Computed values

reaction Hf(N(CH3)2)3Cp(g) + 13/2 SiH2I2(g) → HfSi(s) + SiI4(g) + 4 C2H4(g) + 9/2 SiI2(g) + 3 HCN(g) + 17/2 H2(g) | r2SCAN+rVV10//rev-vdW-DF2 (remark: this method missed its lab check, putting depositions too far uphill) | electronic energy change of the reaction, ΔE: 16.10 eV | thermodynamic driving force as ΔG of reaction at 200 °C, each gas at 1 bar: 5.87 eV | thermodynamic driving force as ΔG of reaction at 300 °C, each gas at 1 bar: 4.01 eV | thermodynamic driving force as ΔG of reaction at 400 °C, each gas at 1 bar: 2.14 eV
reaction 2 CoCp(CO)2(g) + 1/2 Si2Cl6(g) + 5/2 H2(g) → Co2Si(s) + 2 CpH(g) + 4 CO(g) + 3 HCl(g) | RPBE//rev-vdW-DF2 (remark: this method missed its lab check, putting depositions too far uphill) | electronic energy change of the reaction, ΔE: 3.78 eV | thermodynamic driving force as ΔG of reaction at 200 °C, each gas at 1 bar: 0.76 eV | thermodynamic driving force as ΔG of reaction at 300 °C, each gas at 1 bar: 0.16 eV | thermodynamic driving force as ΔG of reaction at 400 °C, each gas at 1 bar: -0.43 eV
reaction 23/2 NiAl(s) + Ni(iPr-amd)2(g) → 5/2 Ni5Al3(s) + 4 AlN(s) + 15/2 C(s) + 17/2 CH4(g), iPr-amd: N,N'-diisopropylacetamidinate | r2SCAN+rVV10//rev-vdW-DF2 (remark: this method missed its lab check, putting depositions too far uphill) | electronic energy change of the reaction, ΔE: -13.22 eV | thermodynamic driving force as ΔG of reaction at 200 °C, each gas at 1 bar: -18.09 eV | thermodynamic driving force as ΔG of reaction at 300 °C, each gas at 1 bar: -18.94 eV | thermodynamic driving force as ΔG of reaction at 400 °C, each gas at 1 bar: -19.77 eV
ZrF₄(g) + 7/2 [AlI₃]2(g) + 21/2 H₂(g) → ZrAl₃(s) + 4 AlF(g) + 21 HI(g) | rev-vdW-DF2 (remark: this method missed its lab check, putting depositions too far uphill) | electronic energy change of the reaction, ΔE: 27.16 eV | thermodynamic driving force as ΔG of reaction at 200 °C, each gas at 1 bar: 19.05 eV | thermodynamic driving force as ΔG of reaction at 300 °C, each gas at 1 bar: 17.55 eV | thermodynamic driving force as ΔG of reaction at 400 °C, each gas at 1 bar: 16.07 eV
reaction 2 Ni(iPr-amd)2(g) + 5 Al(CH3)3(g) → Ni2Al3(s) + 2 Al(iPr-amd)(CH3)2(g) + 2 CH3CHCH2(g) + 2 CH3CCH(g) + 2 CH3CN(g) + 2 CH2NH(g) + 4 C2H2(g) + 23/2 H2(g) + CH4(g), iPr-amd: N,N'-diisopropylacetamidinate | RPBE//rev-vdW-DF2 (remark: this method missed its lab check, putting depositions too far uphill) | electronic energy change of the reaction, ΔE: 12.68 eV | thermodynamic driving force as ΔG of reaction at 200 °C, each gas at 1 bar: -2.43 eV | thermodynamic driving force as ΔG of reaction at 300 °C, each gas at 1 bar: -4.99 eV | thermodynamic driving force as ΔG of reaction at 400 °C, each gas at 1 bar: -7.56 eV
reaction 3 Zn(C2H5)2(g) + MoOCl3(g) → Mo(s) + 3 Zn(C2H5)Cl(g) + 5/2 C2H4(g) + CO(g) + 5/2 H2(g) | rev-vdW-DF2 (remark: this method missed its lab check, putting depositions too far uphill) | electronic energy change of the reaction, ΔE: 1.59 eV | thermodynamic driving force as ΔG of reaction at 200 °C, each gas at 1 bar: -2.07 eV | thermodynamic driving force as ΔG of reaction at 300 °C, each gas at 1 bar: -2.71 eV | thermodynamic driving force as ΔG of reaction at 400 °C, each gas at 1 bar: -3.34 eV
reaction Co(Me-amd)2(g) + 2 HCHO(g) → Co(s) + 2 C2H2(g) + 4 HCN(g) + 2 CO(g) + 7 H2(g), Me-amd: N,N'-dimethylacetamidinate | rev-vdW-DF2 (remark: this method missed its lab check, putting depositions too far uphill) | electronic energy change of the reaction, ΔE: 12.04 eV | thermodynamic driving force as ΔG of reaction at 200 °C, each gas at 1 bar: 2.36 eV | thermodynamic driving force as ΔG of reaction at 300 °C, each gas at 1 bar: 0.73 eV | thermodynamic driving force as ΔG of reaction at 400 °C, each gas at 1 bar: -0.91 eV
5 Mo(CO)₆ (g) + 9 SiH₂Cl₂ (g) → Mo₅Si₃ (s) + 6 SiHCl₃ (g) + 30 CO (g) + 6 H₂ (g) | rev-vdW-DF2 (remark: this method missed its lab check, putting depositions too far uphill) | electronic energy change of the reaction, ΔE: 21.54 eV | thermodynamic driving force as ΔG of reaction at 200 °C, each gas at 1 bar: 1.53 eV | thermodynamic driving force as ΔG of reaction at 300 °C, each gas at 1 bar: -2.25 eV | thermodynamic driving force as ΔG of reaction at 400 °C, each gas at 1 bar: -5.98 eV
reaction 3 Mo(N(CH3)2)4(g) + SiH3N(CH3)2(g) → Mo3Si(s) + 8 HN(CH3)2(g) + 5 CH3NCH2(g) | rev-vdW-DF2 (remark: this method missed its lab check, putting depositions too far uphill) | electronic energy change of the reaction, ΔE: 0.00 eV | thermodynamic driving force as ΔG of reaction at 200 °C, each gas at 1 bar: -6.76 eV | thermodynamic driving force as ΔG of reaction at 300 °C, each gas at 1 bar: -8.13 eV | thermodynamic driving force as ΔG of reaction at 400 °C, each gas at 1 bar: -9.48 eV
reaction Ir(C2H4)2Cp(g) + 9/4 H2O(g) → Ir(s) + 7/8 CpH(g) + 7/4 C2H4(g) + 9/8 CO2(g) + 21/8 H2(g) | optB88-vdW//rev-vdW-DF2 (remark: this method missed its lab check, putting depositions too far uphill) | electronic energy change of the reaction, ΔE: 0.63 eV | thermodynamic driving force as ΔG of reaction at 200 °C, each gas at 1 bar: -1.91 eV | thermodynamic driving force as ΔG of reaction at 300 °C, each gas at 1 bar: -2.33 eV | thermodynamic driving force as ΔG of reaction at 400 °C, each gas at 1 bar: -2.74 eV
the reaction WCl5(g) + 5/2 HCOOH(g) → W(s) + 5/2 CO2(g) + 5 HCl(g) | r2SCAN+rVV10//rev-vdW-DF2 (remark: this method missed its lab check, putting depositions too far uphill) | electronic energy change of the reaction, ΔE: 0.94 eV | thermodynamic driving force as ΔG of reaction at 200 °C, each gas at 1 bar: -1.85 eV | thermodynamic driving force as ΔG of reaction at 300 °C, each gas at 1 bar: -2.33 eV | thermodynamic driving force as ΔG of reaction at 400 °C, each gas at 1 bar: -2.82 eV
the reaction Co(iPr-dad)2(g) + 3/2 Al(CH3)2Cl(g) → CoAl(s) + 1/2 AlCl3(g) + 13/6 CH3CHCH2(g) + 5/2 C2H4(g) + 4 HCN(g) + 7/2 CH4(g), iPr-dad: 1,4-diisopropyl-1,4-diazabutadiene | r2SCAN+rVV10//rev-vdW-DF2 (remark: this method missed its lab check, putting depositions too far uphill) | electronic energy change of the reaction, ΔE: 6.92 eV | thermodynamic driving force as ΔG of reaction at 200 °C, each gas at 1 bar: -1.30 eV | thermodynamic driving force as ΔG of reaction at 300 °C, each gas at 1 bar: -2.84 eV | thermodynamic driving force as ΔG of reaction at 400 °C, each gas at 1 bar: -4.36 eV
reaction Pt(CH3)2(CO)2(g) + 3 O3(g) → Pt(s) + 5/2 CO2(g) + 3 O2(g) + 3/2 CH4(g) | RPBE//rev-vdW-DF2 (remark: this method missed its lab check, putting depositions too far uphill) | electronic energy change of the reaction, ΔE: -12.61 eV | thermodynamic driving force as ΔG of reaction at 200 °C, each gas at 1 bar: -14.17 eV | thermodynamic driving force as ΔG of reaction at 300 °C, each gas at 1 bar: -14.51 eV | thermodynamic driving force as ΔG of reaction at 400 °C, each gas at 1 bar: -14.83 eV
reaction 1/2 [ScCl3]2(g) + 5/4 SiH3Cl(g) → ScSi(s) + 1/4 SiHCl3(g) + 7/2 HCl(g) | rev-vdW-DF2 (remark: this method missed its lab check, putting depositions too far uphill) | electronic energy change of the reaction, ΔE: 3.72 eV | thermodynamic driving force as ΔG of reaction at 200 °C, each gas at 1 bar: 2.62 eV | thermodynamic driving force as ΔG of reaction at 300 °C, each gas at 1 bar: 2.40 eV | thermodynamic driving force as ΔG of reaction at 400 °C, each gas at 1 bar: 2.18 eV
the reaction Ti(N(CH3)2)4(g) + 6 SiH2Cl2(g) → TiSi2(s) + 4 SiHCl3(g) + 4 CH3NCH2(g) + 6 H2(g) | rev-vdW-DF2 (remark: this method missed its lab check, putting depositions too far uphill) | electronic energy change of the reaction, ΔE: 4.41 eV | thermodynamic driving force as ΔG of reaction at 200 °C, each gas at 1 bar: -0.47 eV | thermodynamic driving force as ΔG of reaction at 300 °C, each gas at 1 bar: -1.31 eV | thermodynamic driving force as ΔG of reaction at 400 °C, each gas at 1 bar: -2.17 eV
formation of solid Ti₅Si₃ via 5 Ti(N(CH₃)₂)4(g) + 12 SiHCl₃(g) → Ti₅Si₃(s) + 9 SiCl₄(g) + 20 CH₃NCH₂(g) + 16 H₂(g) | optB88-vdW//rev-vdW-DF2 (remark: this method missed its lab check, putting depositions too far uphill) | electronic energy change of the reaction, ΔE: 28.03 eV | thermodynamic driving force as ΔG of reaction at 200 °C, each gas at 1 bar: 6.90 eV | thermodynamic driving force as ΔG of reaction at 300 °C, each gas at 1 bar: 3.24 eV | thermodynamic driving force as ΔG of reaction at 400 °C, each gas at 1 bar: -0.44 eV
the reaction Ni(iPr-dad)2(g) + SiH3Cl(g) → NiSi(s) + 2 iPr-dad(g) + H2(g) + HCl(g), iPr-dad: 1,4-diisopropyl-1,4-diazabutadiene | rev-vdW-DF2 (remark: this method missed its lab check, putting depositions too far uphill) | electronic energy change of the reaction, ΔE: 0.38 eV | thermodynamic driving force as ΔG of reaction at 200 °C, each gas at 1 bar: -1.30 eV | thermodynamic driving force as ΔG of reaction at 300 °C, each gas at 1 bar: -1.62 eV | thermodynamic driving force as ΔG of reaction at 400 °C, each gas at 1 bar: -1.94 eV
the reaction Co(tmeda)Cl2(g) → Co(s) + 5/2 C(s) + N2(g) + 7/2 CH4(g) + 2 HCl(g), tmeda: tetramethylethylenediamine | rev-vdW-DF2 (remark: this method missed its lab check, putting depositions too far uphill) | electronic energy change of the reaction, ΔE: -1.00 eV | thermodynamic driving force as ΔG of reaction at 200 °C, each gas at 1 bar: -5.29 eV | thermodynamic driving force as ΔG of reaction at 300 °C, each gas at 1 bar: -6.05 eV | thermodynamic driving force as ΔG of reaction at 400 °C, each gas at 1 bar: -6.80 eV
the reaction Rh(C2H4)2(acac)(g) + 3/14 CH3OH(g) → Rh(s) + 5/7 Hacac(g) + 17/7 C2H4(g) + 3/14 HCHO(g) + 4/7 CO(g), Hacac: acetylacetone (enol), acac: acetylacetonate | RPBE//rev-vdW-DF2 (remark: this method missed its lab check, putting depositions too far uphill) | electronic energy change of the reaction, ΔE: 0.77 eV | thermodynamic driving force as ΔG of reaction at 200 °C, each gas at 1 bar: -1.51 eV | thermodynamic driving force as ΔG of reaction at 300 °C, each gas at 1 bar: -1.94 eV | thermodynamic driving force as ΔG of reaction at 400 °C, each gas at 1 bar: -2.36 eV
reaction 7 AlH3(N(CH3)3)(g) + 4 Ti(CH3)Cl3(g) → Al3Ti(s) + 3 TiCl4(g) + 4 AlH2(CH3)(g) + 7 N(CH3)3(g) + 13/2 H2(g) | r2SCAN+rVV10//rev-vdW-DF2 (remark: this method missed its lab check, putting depositions too far uphill) | electronic energy change of the reaction, ΔE: 2.94 eV | thermodynamic driving force as ΔG of reaction at 200 °C, each gas at 1 bar: -3.41 eV | thermodynamic driving force as ΔG of reaction at 300 °C, each gas at 1 bar: -4.62 eV | thermodynamic driving force as ΔG of reaction at 400 °C, each gas at 1 bar: -5.83 eV
the reaction Cu(dmap)2(g) + [AlI3]2(g) + 3 H2(g) → CuAl2(s) + Hdmap(g) + CH3N(CH3)CH2C(CH3)O(g) + 6 HI(g), Hdmap: 1-dimethylamino-2-propanol, dmap: 1-dimethylamino-2-propoxide | rev-vdW-DF2 (remark: this method missed its lab check, putting depositions too far uphill) | electronic energy change of the reaction, ΔE: 5.34 eV | thermodynamic driving force as ΔG of reaction at 200 °C, each gas at 1 bar: 2.57 eV | thermodynamic driving force as ΔG of reaction at 300 °C, each gas at 1 bar: 2.04 eV | thermodynamic driving force as ΔG of reaction at 400 °C, each gas at 1 bar: 1.53 eV
reaction MoH2Cp2(g) + 2 SiHCl3(g) + 3 H2(g) → MoSi2(s) + CpH(g) + 3/2 C2H4(g) + C2H2(g) + 6 HCl(g) | optB88-vdW//rev-vdW-DF2 (remark: this method missed its lab check, putting depositions too far uphill) | electronic energy change of the reaction, ΔE: 5.71 eV | thermodynamic driving force as ΔG of reaction at 200 °C, each gas at 1 bar: 3.08 eV | thermodynamic driving force as ΔG of reaction at 300 °C, each gas at 1 bar: 2.51 eV | thermodynamic driving force as ΔG of reaction at 400 °C, each gas at 1 bar: 1.95 eV
reaction 19 W(s) + W((CH3)3CN)2(N(CH3)2)2(g) → 4 W2N(s) + 12 WC(s) + 15 H2(g) | rev-vdW-DF2 (remark: this method missed its lab check, putting depositions too far uphill) | electronic energy change of the reaction, ΔE: -3.32 eV | thermodynamic driving force as ΔG of reaction at 200 °C, each gas at 1 bar: -14.01 eV | thermodynamic driving force as ΔG of reaction at 300 °C, each gas at 1 bar: -15.50 eV | thermodynamic driving force as ΔG of reaction at 400 °C, each gas at 1 bar: -17.01 eV
reaction 3 HfBr4(g) + 9/2 N2H4(g) → Hf3N4(s) + 3/2 N2(g) + 12 HBr(g) + 2 NH3(g) | r2SCAN+rVV10//rev-vdW-DF2 (remark: this method missed its lab check, putting depositions too far uphill) | electronic energy change of the reaction, ΔE: 2.16 eV | thermodynamic driving force as ΔG of reaction at 200 °C, each gas at 1 bar: -4.09 eV | thermodynamic driving force as ΔG of reaction at 300 °C, each gas at 1 bar: -5.05 eV | thermodynamic driving force as ΔG of reaction at 400 °C, each gas at 1 bar: -6.01 eV